Crystal	Symmetry	Case	Theory	Remark	Result
NdPd₂Pb₂	I4/mmm, #139	-	DFT-PBEsol	not the ground state	largest single-site spin moment (m_max) 3.253 μB
Mg₂Pt₉Ir	P4/mmm, #123	-	DFT (LDA)	doubtful	largest single-site spin moment (m_max) 0.000 μB
CdIrF6	R-3	-	DFT (LDA)	doubtful: the smearing may have much effect on the result	largest single-site spin moment (m_max) 0.558 μB
Y₃CoZn₂	P4/mmm, #123	-	PBEsol+SOC	-	largest single-site spin moment (m_max) 0.908 μB; max. abs. orbital moment on a single atom 0.067 μB
cubic SrVO₃	-	+1.5% axial strain in the [110] direction	rSCAN	doubtful	largest single-site spin moment (m_max) 0.998 μB
MoO₂	Fm3̄m, #225	-	DFT-PBEsol	-	largest single-site spin moment (m_max) 1.784 μB; energy relative to the Pa3̄ phase -15.01 meV atom⁻¹
Hf6MnAsP	P-6	spins alternating (10-10) planes	optPBE-vdW	doubtful	largest single-site spin moment (m_max) 0.614 μB
BaRhSbO6	P-31c	-	DFT-HSE06	-	largest single-site spin moment (m_max) 1.157 μB
BiNi₂GaO₆	R3, #146	-	r2SCAN+rVV10	-	largest single-site spin moment (m_max) 1.587 μB
MgMn2Hg2Te5	Cm	spins alternating (010) planes	AM05	-	largest single-site spin moment (m_max) 4.543 μB
PdFeCl4	I-4	spins parallel	sX-LDA	-	largest single-site spin moment (m_max) 4.372 μB
NiAlCl₆	C2/m, #12	+1.5% (100) biaxial strain	DFT-HSE06	-	largest single-site spin moment (m_max) 0.990 μB